{"formula": "the gas-phase ion-pair formation e⁻ + TeCl(NHtBu) → Te(NHtBu)⁺ + Cl⁻ + e⁻", "xc": "CCSD(T)//ωB97X-D3(BJ)", "remark": "not checked against measurements; a ground state's spin is unsure", "0 K thermochemical threshold energy [eV]": 6.63}
{"formula": "the gas-phase dissociative ionization e⁻ + HfCl(NMe2) → HfCl + NMe2⁺ (rearranged) + 2 e⁻", "xc": "CCSD(T)//ωB97X-D3(BJ)", "remark": "not checked against measurements; the spin-orbit correction may lower a closed shell slightly too much", "0 K thermochemical threshold energy [eV]": 9.92}
{"formula": "gas-phase dissociative ionization e⁻ + Ti(NMe2)3(O2CH) → Ti(NMe2)2(O2CH)⁺ + NMe2 + 2 e⁻", "xc": "ωB97M-V//ωB97X-D3(BJ)", "remark": "not checked against measurements", "0 K thermochemical threshold energy [eV]": 8.88}
{"formula": "the gas-phase dissociative ionization e⁻ + CoCp(C2Me2) → Co(C2Me2) + Cp⁺ + 2 e⁻", "case": "C2Me2: 2-butyne", "xc": "ωB97M-V//ωB97X-D3(BJ)", "remark": "not checked against measurements; a ground state's spin is unsure", "0 K thermochemical threshold energy [eV]": 12.46}
{"formula": "the gas-phase dissociative ionization e⁻ + SbMe2(tBu) → SbMe(tBu)⁺ + CH3 + 2 e⁻", "xc": "r2SCAN-D4//ωB97X-D3(BJ)", "remark": "not checked against measurements", "0 K thermochemical threshold energy [eV]": 9.50}
{"formula": "the gas-phase ion-pair formation e⁻ + SbMe2(OiPr) → SbMe(OiPr)⁺ + CH3⁻ + e⁻", "xc": "ωB97M-V//ωB97X-D3(BJ)", "remark": "not checked against measurements", "0 K thermochemical threshold energy [eV]": 9.50}
{"formula": "gas-phase dissociative ionization e⁻ + RuH(hfac)(CO)2 → RuH(hfac)(CO)⁺ + CO + 2 e⁻", "case": "hfac: hexafluoroacetylacetonato", "xc": "ωB97M-V//ωB97X-D3(BJ)", "remark": "not checked against measurements; far from the other functionals", "0 K thermochemical threshold energy [eV]": 10.65}
{"formula": "gas-phase dissociative electron attachment e⁻ + TeMe(NHtBu) → Te(NHtBu) + CH3⁻", "xc": "r2SCAN-D4//ωB97X-D3(BJ)", "remark": "not checked against measurements", "0 K thermochemical threshold energy [eV]": 2.05}
{"formula": "gas-phase dissociative ionization e⁻ + Co(MeCp)(chd) → Co(chd) + MeCp⁺ + 2 e⁻", "case": "chd: 1,3-cyclohexadiene", "xc": "r2SCAN-D4//ωB97X-D3(BJ)", "remark": "not checked against measurements; the double hybrid and the other functionals disagree; a ground state's spin is unsure", "0 K thermochemical threshold energy [eV]": 12.33}
{"formula": "gas-phase dissociative electron attachment e⁻ + VEt3(OH) → VEt2(OH) + C2H5⁻", "xc": "ωB97M-V//ωB97X-D3(BJ)", "remark": "not checked against measurements", "0 K thermochemical threshold energy [eV]": 2.16}
{"formula": "the gas-phase dissociative electron attachment e⁻ + Hf(NMe2)3(O2CH) → Hf(NMe2)2(O2CH) + NMe2⁻", "xc": "r2SCAN-D4//ωB97X-D3(BJ)", "remark": "not checked against measurements", "0 K thermochemical threshold energy [eV]": 3.57}
{"formula": "gas-phase dissociative ionization e⁻ + Zr(OMe)4(PH3) → Zr(OMe)3(PH3)⁺ + OCH3 + 2 e⁻", "xc": "B2GP-PLYP-D3(BJ)//ωB97X-D3(BJ)", "remark": "not checked against measurements", "0 K thermochemical threshold energy [eV]": 9.31}
{"formula": "gas-phase dissociative ionization e⁻ + YCp2(SiH3) → YCp2 + SiH3⁺ + 2 e⁻", "xc": "ωB97M-V//ωB97X-D3(BJ)", "remark": "not checked against measurements", "0 K thermochemical threshold energy [eV]": 10.89}
{"formula": "the gas-phase dissociative electron attachment e⁻ + Pt(CO)3(NMe3) → Pt(CO)3⁻ + NMe3", "xc": "ωB97M-V//ωB97X-D3(BJ)", "remark": "not checked against measurements", "0 K thermochemical threshold energy [eV]": -0.74}
{"formula": "gas-phase dissociative electron attachment e⁻ + S(NMe2)2 → S(NMe2) + NMe2⁻", "xc": "ωB97M-V//ωB97X-D3(BJ)", "remark": "not checked against measurements", "0 K thermochemical threshold energy [eV]": 1.60}
{"formula": "the gas-phase dissociative ionization e⁻ + LaCp2Br → LaCp2⁺ + Br + 2 e⁻", "xc": "B2GP-PLYP-D3(BJ)//ωB97X-D3(BJ)", "remark": "not checked against measurements", "0 K thermochemical threshold energy [eV]": 9.46}